DFT results

intermetallic Ta3Ni2Ga in P-1 by r²SCAN → volume 14.5 Å³ per atom
Ni5FeTe4 in Pc by r²SCAN → formation energy 0.01 eV per atom
K4(S2)(CO3) in Amm2 by HSE → theoretical band gap 3.04 eV
intermetallic YMgFe2 in Pmma by r²SCAN → largest atomic moment 2.62 μB, magnetisation 0.00 T, size of the spin polarisation at Fermi level 0.00 %, lead of parallel spins over the best other order -5 meV per magnetic atom
magnesium rhodium zinc boride (Mg2Rh5ZnB2) in P4/mbm, (210) surface plane by r²SCAN → surface energy 1.97 J/m²
aluminum molybdenum oxide (Al3MoO6) in R-3 by r²SCAN+U → volume 9.4 Å³ per atom
SrSn2O5 in Pbam by r²SCAN+rVV10 → net magnetic moment 0.00 μB per atom
tin carbide (Sn5C) in Pmma by r²SCAN → net magnetic moment 0.00 μB per atom